Within hybrid DFT (HSE06), Na2YAgI5Br (P1) (remark: doubtful) is found to have a hole mass (harmonic mean over directions) of 0.819 m_e.
Within r2SCAN-L, Y<sub>2</sub>SnMoO<sub>8</sub> (I-4) (remark: doubtful) is found to have a hole mass (harmonic mean over directions) of 3.479 m_e.